Computed values

Sr4GeSeCl2 [No. 10] by r2SCAN => mean distance from the Cl site to its 6 nearest neighbours 3.263 Å